Computed values

With rev-vdW-DF2, we obtain for CH₃C(CH)CH on Al/Cu-terminated θ-CuAl₂(101) (remark: the surface itself rearranges) a minimum adsorbate–surface C–Al distance of 2.00 Å, a minimum adsorbate–surface C–Cu distance of 2.10 Å, a d_C–H of the adsorbed species of 1.10 Å and a longest C-C bond length in the adsorbate of 1.51 Å.

With rev-vdW-DF2, we obtain for the CH₂/RhAl(110) adsorption system (Al/Rh-terminated, 5.9 Al(CH₃)/nm² preadsorbed) (1.01 nm² cell) a minimum adsorbate–surface C–Al distance of 2.18 Å, a minimum adsorbate–surface C–Rh distance of 2.19 Å and a length of the longest C-H bond within the adsorbed species of 1.12 Å.

With rev-vdW-DF2, we obtain for CH3 adsorbed on Al/Sc-terminated Al3Sc(111) precovered with 2.5 (MeCp) per nm² (2.03 nm² cell) (remark: the surface itself rearranges; may include a further rebuilding of the surface) a minimum adsorbate–surface C–Al distance of 2.11 Å, a minimum adsorbate–surface C–Sc distance of 2.63 Å, a minimum adsorbate–surface H–Sc distance of 2.23 Å and a length of the longest C-H bond within the adsorbed species of 1.12 Å.